surface-hydroxylated α-Al2O3(0001) with bridge-bonded OH at an areal density of 15.3 nm⁻², band of the O-H stretch of hydrogen-bonded OH bonded to two Al (the lower in wavenumber of 2 such; one mode per cell) at the reacting site after the step O-H* + Si(nPr)Cl3 → O-Si(nPr)Cl2* + HCl, 1.4 nm² cell by r²SCAN+rVV10 (remark: such values missed their lab check in r2SCAN+rVV10; the product may have lower forms; rough for a hydrogen-bonded group) => anharmonic wavenumber (Morse estimate) 3477 cm-1
bare (-111) surface of monoclinic ZrO2, O atom (bonded to C, and to Zr of the surface) of intact adsorbed CF3COOH, coverage 0.75 per nm² by r²SCAN+rVV10 (remark: at best metastable, as a reacted form is lower; a bond of the surface opens) => bond length O-C 1.31 Å, bond length O-Zr (to the surface) 2.07 Å, height above the adsorbate-free surface's top heavy atom 0.7 Å
Mg_i in amorphous Ru80P20, relaxed from the largest voids, mean over sites by r2SCAN (remark: not checked against measurements; a learned potential made the glass; other atoms move most in some hops; some hops end in hardly any well) => solution energy at the easiest hop's saddle (against bulk Mg) 1.85 eV
reaction [CH3][N]1[Si]2[N]([CH3])[C]12[CH3]* → cyclo[C(CH3)(NCH3)N(CH3)Si]* on Ni/Si-terminated NiSi(010) (axes b < a < c) by harmonic transition-state theory on optB88-vdW//rev-vdW-DF2 (remark: the same calculation in rev-vdW-DF2 missed its lab check on barriers; a bond is so stretched that an adsorbate may be little more than its pieces; further bonds break past the saddle) => log10 of the backward rate constant in s⁻¹ (300 °C) 13.1
amorphous Ga-Zn oxide (Ga:Zn = 1:2), Zn atom (bonded to 4 O; 3.50 Å from the defect) at an O vacancy (charge +2; the missing O was bonded to 1 Ga and 2 Zn; nearest metals Zn at 2.4 Å, Ga at 2.4 Å, Zn at 3.0 Å, Zn at 3.2 Å and Zn at 3.5 Å) by r2SCAN (remark: such values missed their lab check; a learned potential made the glass; the sign means little, as η is near 1) => quadrupole coupling C_Q of ⁶⁷Zn 31.5 MHz, field-gradient asymmetry η 0.92
As dangling bond with one As, one Ga and one In back-bond near the Al2O3/As-terminated In0.5Ga0.5As(001) interface, 1.3 Å into the In0.5Ga0.5As from interface 1, the upper As-terminated (001) face of In0.5Ga0.5As against Al2O3, total charge 0, reaction: As-H + NH3 → As-NH2 + H2 by r2SCAN (remark: one path at one site in one model; may include a change elsewhere in the stack; not checked against measurements) => energy of the initial state relative to the neutral passivated site alone and NH3 in the gas -0.71 eV, energy of the transition state relative to the neutral passivated site alone and NH3 in the gas 1.37 eV, energy of the final state relative to the neutral passivated site alone and NH3 in the gas 0.40 eV
interstitial H in amorphous In-Ga oxide (In:Ga = 1:2), mean over samples, Fermi level at the conduction band minimum, against ½H2 by r2SCAN (remark: a learned potential made the glass; the activation energy is too high, to judge by measurements) => lowest formation energy plus long-range migration barrier (charge +1) 0.31 eV
reaction SiCl4* → SiCl3* + Cl* on Si-terminated PtSi(011) (axes b < a < c) precovered with 5.7 Cl per nm², 1.58 nm² cell by harmonic transition-state theory on r²SCAN+rVV10//rev-vdW-DF2 (remark: the same calculation in rev-vdW-DF2 missed its lab check on clean surfaces' barriers; the surface itself rearranges; the barrier may be too high, as the path starts above the reactants' lowest state; the saddle has no imaginary mode on a rigid slab; the layer rearranges into a higher form than its reference, and a lower one may exist; may be too fast, as any rise to the separated fragments isn't counted) => log10 of the forward rate constant in s⁻¹ (200 °C) -12.2, log10 of the forward rate constant in s⁻¹ (300 °C) -8.0, log10 of the forward rate constant in s⁻¹ (400 °C) -5.0
a single Mo adatom at an A step (with a square microfacet) of Os(0001) by PBEsol => energy at the step's foot relative to the terrace -1.513 eV
an O vacancy with added 2 H near the interface of amorphous Al2O3 on amorphous SiO2, 5.2 Å into the amorphous Al2O3 from interface 1 by HSE06 (remark: one site in one model; a nearby site is lower; a lower state of another sort isn't counted; includes a wider rearrangement of the stack; a lower structure may be missing; not checked against measurements) => binding energy (positive if bound) relative to 2 free H atoms (charge +2 before and after) 5.90 eV, binding energy (positive if bound) relative to 2 free H atoms (Fermi level at mid-gap of amorphous Al2O3) 5.90 eV
α-cristobalite SiO2(101) slab with 4.9 single Si–OH groups per square nanometer of surface, reaction Si-O-H* + InMe3 → Si-O-InMe2* + CH4 (next cycle's ligand exchange; following O-H* + SiCl4 → O-SiCl3* + HCl and then O-SiCl3* + H2O → O-SiCl2(OH)* + HCl and then O-SiCl2(OH)* + H2O → O-SiCl(OH)2* + HCl and then O-SiCl(OH)2* + H2O → O-Si(OH)3* + HCl; the grafted Si is bonded to one O of the surface), 1.63 nm² cell by transition-state theory on r²SCAN+rVV10 (remark: this method missed its lab check on barriers) => log10 of the rate of crossing the barrier in s⁻¹ (from the gas at 1 Torr, per free site, 100 °C) 4.6, log10 of the rate of crossing the barrier in s⁻¹ (from the gas at 1 Torr, per free site, 200 °C) 3.8, log10 of the rate of crossing the barrier in s⁻¹ (from the gas at 1 Torr, per free site, 300 °C) 3.3, log10 of the rate of crossing the barrier in s⁻¹ (from the gas at 1 Torr, per free site, 400 °C) 3.0, log10 of the rate constant of crossing the barrier in s⁻¹ (from the adsorbed state, 100 °C) 5.4, log10 of the rate constant of crossing the barrier in s⁻¹ (from the adsorbed state, 200 °C) 7.0
monoclinic HfO2 (P21/c), W on Hf's site next to a vacancy of O, charge +1, spin 1/2, on the O site with 4 Hf at a mean 2.20 Å, about C1 symmetry, nucleus: O with 1 W at 1.94 Å and 2 Hf at 2.13 to 2.16 Å, 1.94 Å from the atom with the most spin by PBEsol on HSE06 geometries => isotropic ¹⁷O hyperfine coupling a 2.61 MHz, axial ¹⁷O hyperfine coupling b (A∥ = a + 2b) -7.48 MHz, net spin on the atom (in its Voronoi cell) 0.059 electrons
pristine monoclinic WO3(001), etch step F2(g) → F (on 1 O) + F (on 1 W) (F2 breaking its F-F bond), 1.08 nm² cell by RPBE//r²SCAN+rVV10 (remark: not checked against measurements; a lower path may exist) => activation barrier (from the adsorbed state) 0.25 eV, transition-state energy (relative to the separated reactants) 0.44 eV, reverse barrier 0.90 eV, overall barrier (largest rise from any state to a later one) 0.44 eV
Au (Fm-3m), free-standing 0.71 nm thick (111) film, 3 atomic layers, with 6.8 Cl atoms/nm² adsorbed in an ordered layer on the top face by RPBE on rescaled r²SCAN geometries => density of states at the Fermi level (per atom of the conductor) 0.475 states/(eV atom)
alpha-quartz GeO2 (P3121), S on O's site, charge +1, spin 1/2, about C1 symmetry, nucleus: O with 2 Ge at 1.74 to 1.75 Å, 3.39 Å from the atom with the most spin by HSE06 (remark: a lower, rearranged state exists) => net p spin on the atom (in its PAW sphere) 0.008 electrons
non-polar Pbcn phase of HfO2 with 3.12% of the cations replaced by Y and 3.12% by P, stress-free, one quasi-random Hf30YPO64 cell by r²SCAN+rVV10 => effective coordination number of O 2.7, mean bond length of O 2.044 Å